PET-OMat-S (machine-learned potential) run on orthorhombic In₄AsSb₃ [#25], under biaxial strain of -1% in the (001) plane finished: average volume per atom = 34 A^3/atom
PBEsol run on tetragonal Si₅C₃Ge₂ [#119] finished: lowest optical-branch frequency at the BZ center (negative for an imaginary mode) = 68.37 cm^-1
r2SCAN run on triclinic CsMgBeCl₅ [#1] finished: conduction-band effective mass = 0.44 m₀
PBEsol0 run on trigonal BaZrP₂O₈ [#164] finished: average volume per atom = 15 A^3/atom
HSE06 run on rhombohedral BaTa₂As₂O₁₁ [#166] finished: lowest optical-branch frequency at the BZ center (negative for an imaginary mode) = -64.25 cm^-1
HSE06 run on rhombohedral Cd₃HgTe₄ [#160], P = 2 GPa finished: lattice parameter along the a axis = 4.573 Å, lattice parameter c = 44.76 Å, crystal density = 6.441 g cm⁻³, mean NN distance = 2.799 Å, shortest Cd nearest-neighbour distance = 2.797 Å, first-shell Cd bond distance (max.) = 2.803 Å
PET-OMat-S (machine-learned potential) run on orthorhombic HfNbN₂ [#51] finished: B_0 = 281 GPa
PBEsol run on tetragonal LaSc₂Ni [#123] finished: lowest optical-branch frequency at the BZ center (negative for an imaginary mode) = 81.19 cm^-1
vdW-DF3-opt2 run on tetragonal MgZn₄SSe₄ [#119], uniaxial [001] strain of -1% finished: average volume per atom = 23 A^3/atom
PBEsol run on cubic CsI (caesium iodide) [#225] finished: computed energy band gap = 3.9 eV; vs lab value: CsI (B2 (CsCl-type), Pm-3m): band gap 6.3 eV
HSE12+SOC run on trigonal TiSnTe₄ [#156], same cell size and shape as ZrSnTe₄ finished: density of electronic states g(E) within roughly 0.2 eV on either side of the Fermi level = 0.133 states/eV per atom
HISS run on monoclinic Ba₃SrCd₂S₆ [#8] finished: computed energy band gap = 3.5 eV